Calculated properties

Formula, Symmetry, Case, Method, Remark, Result
reactant complex of the gas-phase ligand exchange ScCp2Cl + Al(CH3)3 → Sc(CH3)Cp2 + Al(CH3)2Cl, -, calculated as a singlet, ωB97X-D3(BJ), -, Sc-Cl distance (bond that the reaction breaks) 2.38 Å; Sc-Cl Mayer bond order (bond that the reaction breaks) 1.02; Al-C distance (bond that the reaction breaks) 2.01 Å; Al-C Mayer bond order (bond that the reaction breaks) 0.78; Sc-C distance (bond that the reaction forms) 2.48 Å; Sc-C Mayer bond order (bond that the reaction forms) 0.45
"H_i defect in amorphous In-Y oxide, cation ratio In:Y = 5:1", -, "In–H configuration (1.77 Å), 2.55 Å between H and the closest O, charge state q = -1", r²SCAN, a learned potential made the glass; this method's wavenumbers just missed their lab check, highest harmonic wavenumber of H 1652 cm-1; Bader charge of H -0.44 e
aluminium nitride (AlN), -, "tungsten-for-aluminum substitution, charge +1, spin 1, about C3v symmetry, nucleus: N with 3 Al at 1.90 to 1.92 Å and 1 W at 1.97 Å, 1.97 Å from the atom with the most spin, mean of 3 alike", HSE, -, isotropic ¹⁴N hyperfine coupling a -1.62 MHz; axial ¹⁴N hyperfine coupling b (A∥ = a + 2b) 1.52 MHz; quadrupole coupling eQVzz/h of ¹⁴N -0.48 MHz; field-gradient asymmetry η 0.31; net spin on the atom (in its Voronoi cell) 0.085 electrons; net s spin on the atom (in its PAW sphere) -0.001 electrons
gaseous GeH2Me2, -, name: dimethylgermane, G0W0@ωB97X-D3(BJ)//ωB97X-D3(BJ), -, "binding energy of occupied level 1 (counted from the highest, with levels of like energy grouped) 11.0 eV; binding energy of occupied level 2 (counted from the highest, with levels of like energy grouped) 11.3 eV; binding energy of occupied level 3 (counted from the highest, with levels of like energy grouped) 11.7 eV; binding energy of occupied level 4 (counted from the highest, with levels of like energy grouped) 14.1 eV; binding energy of occupied level 5 (counted from the highest, with levels of like energy grouped) 14.6 eV; binding energy of occupied level 6 (counted from the highest, with levels of like energy grouped) 17.4 eV"
Si-H/NH-terminated β-Si3N4(0001) at 6.0 and 6.0 nm⁻² respectively, -, "etch step (*N)2(*NH)SiH + HF(g) → (*N)(*NH)SiHF + *NH (HF breaking the Si-N back bond (to *N)), simulation cell of 1.50 nm²", HSE06-D3(BJ)//r2SCAN+rVV10 with a ωB97M-V cluster correction, r2SCAN+rVV10 missed its lab check on barriers, activation barrier (from the adsorbed state) 0.96 eV; transition-state energy (relative to the separated reactants) 0.51 eV; reverse barrier 0.51 eV
amorphous InGaZnO4 generated with a cooling rate of 3 K/ps, -, hydroxyl's O at interstitial H (charge +1), LAK with a full core hole on r2SCAN geometries, such values missed their lab check; a learned potential made the glass; some sites include a lasting rearrangement of the glass, "centroid of the O K-edge absorption (over 528 to 548 eV, with 1 eV broadening, calibrated to ZnO's measured peak, mean over the 3 sites where it's bonded to 1 In and 1 Zn) 539.29 eV; centroid of the O K-edge absorption (over 528 to 548 eV, with 1 eV broadening, calibrated to ZnO's measured peak, mean over the 4 sites where it's bonded to 1 In and 2 Zn) 539.39 eV; shift of the onset of the O K-edge absorption (relative to the same atom without the defect, mean over 33 sites) 1.84 eV; shift of the onset of the O K-edge absorption (relative to the same atom without the defect, lowest of 33 sites) 0.97 eV; shift of the onset of the O K-edge absorption (relative to the same atom without the defect, highest of 33 sites) 2.86 eV; scatter (1σ) of the shift of the onset of the O K-edge absorption (over 33 sites) 0.36 eV"
initially clean Au(100) after adsorption of 17.8 F atoms per nm², -, "removal of one surface atom as AuF4(g), surface area of 1.34 nm² per cell", RPBE//r2SCAN+rVV10, "not checked against measurements; a rebuilt layer, which a real surface needn't reach; an upper bound", "removal energy (at the easiest site found, with any ligands taken from the surface) -0.11 eV"
hydroxylated (1-102) face of α-Al2O3 with 4.1 singly coordinated and 4.1 multiply coordinated OH groups per nm², -, "band of the O-H stretch of OH bonded to Al (one mode per cell) at the reacting site before the step O-H* + SiMe3(NMe2) → O-SiMe3* + HNMe2, in-plane cell area of 1.2 nm²", rev-vdW-DF2, such values missed their lab check in r2SCAN+rVV10, harmonic wavenumber 3730 cm-1
Ge-Ge bond-breaking attack of NH2O⁻(aq) on the Ge(GeH3)3-GeH3 cluster model of germanium, -, "3 more waters included explicitly, 1 mol dm⁻³ etchant, proceeds directly with no adduct", ωB97M-V/SMD//B3LYP-D4, this method missed its lab check; ωB97M-V's barriers for Ge and SiGe are far above those from measured etch rates, gas-phase electronic part of the Gibbs energy barrier at 25 °C 89.7 kJ/mol; continuum solvation part of the Gibbs energy barrier at 25 °C -3.6 kJ/mol; zero-point part of the Gibbs energy barrier at 25 °C -9.0 kJ/mol; thermal enthalpy part of the Gibbs energy barrier at 25 °C 1.7 kJ/mol; entropic (-TΔS) part of the Gibbs energy barrier at 25 °C 51.7 kJ/mol
monoclinic hafnium dioxide, -, "lithium-magnesium pair (Li(i)–Mg(Hf)), charge 0, spin 1/2, about C1 symmetry, nucleus: O with 1 Li at 2.01 Å, 2 Hf at 2.03 to 2.13 Å and 1 Mg at 2.07 Å, 2.68 Å from the atom with the most spin", PBEsol on HSE06 geometries, "this charge is never the stable one; the sign means little, as η is near 1", quadrupole coupling eQVzz/h of ¹⁷O -1.29 MHz
gaseous WF5, -, name: tungsten pentafluoride, G0W0@ωB97X-D3(BJ)//ωB97X-D3(BJ), not checked against measurements, "binding energy of occupied level 13 (counted from the highest, with levels of like energy grouped) 36.9 eV; binding energy of occupied level 14 (counted from the highest, with levels of like energy grouped) 37.6 eV; binding energy of occupied level 15 (counted from the highest, with levels of like energy grouped) 38.5 eV"
interstitial O near the interface of amorphous Al2O3 on amorphous InGaZn4O7, -, "0.7 Å into the amorphous Al2O3 from interface 1, bonded to 1 Al + 3 Zn at charge +1, bonded to 1 Al + 1 Ga + 1 Zn at charge -2", r²SCAN, one site in one model; the glass itself may hold the carrier; the defect moves or rebonds away from this site; not converged with the cell's size; its depth differs with its charge; the same calculation in HSE06 missed its lab check, transition level above valence band of amorphous InGaZn4O7 (+1/0) 0.14 eV
isolated W adatom on 2 ML of pseudomorphic Pt on Ru(0001), -, -, GGA-PBEsol, "not checked against measurements; the adatom is metastable, as it's lower once it enters or rearranges the surface; the added element's arrangement is assumed", hopping diffusion barrier in the easiest direction 0.156 eV
S in place of one Ta atom 3.3 Å below the N-terminated ε-TaN(10-11) surface, -, -, rev-vdW-DF2, this method missed its lab check on pure metals, "substitution energy (S taken from gaseous H2S minus H2, Ta returned to solid Ta) 4.97 eV"
surface reaction SiH4* → SiH3* + H* over NiSi(111) (Ni/Si termination) at a Me-amd coverage of 1.9 per nm², -, "1.54 nm² cell, Me-amd: N,N'-dimethylacetamidinate", RPBE//rev-vdW-DF2, the search may have missed a lower arrangement of the layer; the clean surface's cell may differ in width; the clean surface's value is doubtful; it binds differently on the clean surface, "energy of the transition state less that on the clean surface, both relative to the gas 0.19 eV"
Si/Ti-terminated C54-TiSi2(131) with one Si atom 2.8 Å below the surface replaced by Ni, -, lattice constants ordered a < b < c, RPBE on rescaled rev-vdW-DF2 geometries, the same calculation in rev-vdW-DF2 missed its lab check on pure metals, "substitution energy (Ni taken from ferromagnetic solid Ni, Si returned to solid Si) 0.64 eV; segregation energy (from the like site 4.6 Å deep, negative if this site is favored) -0.42 eV"
amorphous In-Ga-Zn-O (In:Ga:Zn = 2:1:3), -, "Ga atom (bonded to 4 O at 1.78 to 1.92 Å), quenched structure 7, no defects", LAK on r2SCAN geometries, such values missed their lab check; a learned potential made the glass, quadrupole coupling C_Q of ⁷¹Ga 18.6 MHz
cobalt metal (Co), P63/mmc, "cleavage along a (0001) plane doped with Ta at Co sites, Ta coverage 4.78 atoms nm⁻² or 1 per 4 primitive 1×1 cells, no net cell charge, cleavage through a 1.98 Å interlayer gap", r2SCAN on rescaled PBEsol geometries, the same calculation in PBEsol missed its lab check, "change in the relaxed work of separation per Ta atom (its segregation energy from the crystal to the new surface, negative if it embrittles) 0.05 eV; relative change in the relaxed work of separation (from the pure crystal's) 0.8 %"
4H-SiC, P63mc, "Be on C's site, 4H polytype, charge +3, spin 1/2, on the quasi-cubic site of C, about C1 symmetry, nucleus: Si with 3 C at 1.85 to 1.88 Å, with the most spin", PBEsol on HSE06 geometries, the isotropic part lacks core polarization, isotropic ²⁹Si hyperfine coupling a -129 MHz; axial ²⁹Si hyperfine coupling b (A∥ = a + 2b) -22.8 MHz
the reaction CH3CH2I* → CH2CH2I* + H* on Rh(111) precovered with 1.9 (MeCp) per nm², -, 1.57 nm² cell, r2SCAN+rVV10//rev-vdW-DF2, "the same calculation in rev-vdW-DF2 missed its lab check on clean surfaces' barriers; only an estimate, as no saddle converged; the slab's lower magnetic state isn't used; a reactant or product has no intact minimum; further bonds break past the saddle", activation barrier from the adsorbed reactant 0.89 eV
hydroxylated h-La2O3(0001) with 10.0 OH nm⁻², -, "N atom (bonded to 2 H and C, and to La of the surface; donating 2 H bonds to O) of intact adsorbed aniline, adsorbate coverage of 0.83 per nm²", r2SCAN ΔSCF on r2SCAN+rVV10 geometries, "not checked against measurements; one of several forms of this termination; the surface is metastable, as it has a lower form; a bond of the surface opens; a little less sure, as it converged slowly", core-level N 1s binding-energy shift (relative to N bonded to 2 H and C in gaseous aniline) -2.00 eV; final-state (screening) part of the N 1s shift (relative to N bonded to 2 H and C in gaseous aniline) -1.56 eV
amorphous In-Ga-Zn-O (In:Ga:Zn = 4:1:1), -, "In atom (bonded to 5 O and 1 H; to 6 O without the defect; 2.01 Å from the defect) at an O vacancy holding one H (charge +1; as H on metal; the missing O was bonded to 4 In; nearest metals In at 2.1 Å, In at 2.3 Å, In at 2.5 Å, In at 2.6 Å and Ga at 3.3 Å)", LAK on r2SCAN geometries, "such values missed their lab check, which had only other elements; a learned potential made the glass; the sign means little, as η is near 1", quadrupole coupling C_Q of ¹¹⁵In 176 MHz
Ge(100)-(2×1):Br with one Br per dimer atom, -, "etch step (*Ge)2(*GeBr)GeBr + Br2(g) → (*Ge)(*GeBr)GeBr2 + *GeBr (Br2 breaking the Ge-Ge back bond), simulation cell of 1.28 nm²", r2SCAN+rVV10, not checked against measurements, adsorption energy before reaction (negative if bound) -0.23 eV; reaction energy (from the separated reactants to the product) -0.52 eV
the gas-phase dissociation La(OH)(OiPr)2 → La(OiPr)2 + OH, -, -, ωB97M-V//ωB97X-D3(BJ), not checked against measurements, bond dissociation energy at 0 K 5.20 eV
the gas-phase protolysis MoCp2Cl2 + HCl → MoCpCl3 + CpH, -, -, ωB97M-V//ωB97X-D3(BJ), this method missed its lab check on transition metals' reaction enthalpies, reaction enthalpy at 298 K 54.7 kJ/mol; Gibbs energy of reaction at 100 °C and 1 bar 32.5 kJ/mol; Gibbs energy of reaction at 200 °C and 1 bar 26.8 kJ/mol; Gibbs energy of reaction at 300 °C and 1 bar 21.4 kJ/mol; Gibbs energy of reaction at 400 °C and 1 bar 16.1 kJ/mol
the aqueous cleavage of the Ge-Si bond of Ge(SiH3)(OH)2-SiH3 (a cluster model of SiGe) by OH⁻, -, "no further explicit waters, etchant at 1 mol/L, associative path", ωB97M-V/SMD//B3LYP-D4, this method missed its lab check; with so few waters the barrier may be far off; ωB97M-V's barriers for Ge and SiGe are far above those from measured etch rates, "Gibbs energy barrier at 25 °C (largest rise from the reactants or any minimum reached first) 51.8 kJ/mol; log10 of the Eyring rate per bond in s⁻¹ (25 °C, 1 mol/L of etchant) 3.7; log10 of the second-order Eyring rate constant per bond in L mol⁻¹ s⁻¹ (25 °C, dilute limit) 8.1"
"isolated W adatom on the clean, Ti-terminated TiN(111) surface", -, -, rev-vdW-DF2, the program warned about an electronic state, distance to the nearest Ti atom (at the easiest hop's saddle) 2.43 Å; height above the clean surface's outermost atom (at the easiest hop's saddle) 1.85 Å; Bader charge (at the easiest hop's saddle) -0.93 e; magnitude of its Hirshfeld spin moment (at the easiest hop's saddle) 0.30 μB
"the aqueous cleavage of the Zn-O bond of Zn(OH)(H2O)2-OSn(OH)3 (a cluster model of an oxide of In, Ga, Zn or Sn, such as IGZO or ITO) by HF with H3O⁺", -, "3 further explicit waters, etchant at 1 mol/L, its parts already together, a path on which the metal first binds the new group", ωB97M-V/C-PCM//B3LYP-D4, "this method missed its lab check; includes the metal's uptake of water; the metal may hold too few waters; forms with a further bridge, which can be much lower, were left out", "Gibbs energy of the reactant complex relative to the separated reactants (25 °C) -181.9 kJ/mol; Gibbs energy of the first transition state relative to the separated reactants (Zn-F forms, 25 °C) -165.0 kJ/mol; Gibbs energy of the first intermediate relative to the separated reactants (with the bond whole and a new group other than water on the metal, 25 °C) -190.7 kJ/mol; Gibbs energy of the second transition state relative to the separated reactants (H transfer, 25 °C) -136.3 kJ/mol; Gibbs energy of the second intermediate relative to the separated reactants (with the bond whole and a new group other than water on the metal, 25 °C) -154.4 kJ/mol; Gibbs energy of the third transition state relative to the separated reactants (Zn-O breaks, 25 °C) -153.1 kJ/mol"
amorphous In-Ga-Zn-O (In:Ga:Zn = 3:1:2), -, "O atom (bonded to 2 In, 1 Ga and 1 Zn; 2.68 Å from the defect) at an O vacancy (charge 0; the missing O was bonded to 3 In and 1 Ga; nearest metals In at 1.5 Å, Ga at 1.8 Å, In at 2.3 Å, In at 2.4 Å and Zn at 3.0 Å)", r²SCAN, such values missed their lab check; a learned potential made the glass; it may ionize in a larger cell, quadrupole coupling C_Q of ¹⁷O -4.29 MHz; field-gradient asymmetry η 0.86
"aqueous cleavage of the Zn-O bond of Zn(OH)(H2O)2-OIn(OH)2(H2O) (a cluster model of an oxide of In, Ga, Zn or Sn, such as IGZO or ITO) by oxalic acid", -, "3 additional explicit waters, etchant concentration 1 mol/L, via initial coordination of the entering group to the metal", LC-ωPBE-D3(BJ)/SMD//B3LYP-D4, "this method missed its lab check; includes the metal's uptake of water; the metal may hold too few waters; forms with a further bridge, which can be much lower, were left out", Gibbs energy of the product complex relative to the separated reactants (25 °C) -84.4 kJ/mol
rhodium aluminide (RhAl), Pm-3m, "sodium diffusing by the vacancy mechanism, replacing aluminum, with an aluminum-site vacancy as its partner", PBEsol on r2SCAN geometries, not checked against measurements, solute-vacancy binding energy (positive if they attract) -0.18 eV
short-circuited Ru(0001)/Hf0.5Zr0.5O2(111)/Ru(0001) capacitor with a polar Pca2_1 film, -, "6 cation planes thick, ordered alloy, hcp Ru strained to fit the film, abrupt single-domain model, polarization counted from cubic fluorite, with Zr in place of all the outermost cations at its top interface, polarized away from the top interface", TASK on r2SCAN+rVV10 geometries, not checked against measurements, out-of-plane electric field in the film (negative if it opposes the polarization) 1.5 MV/cm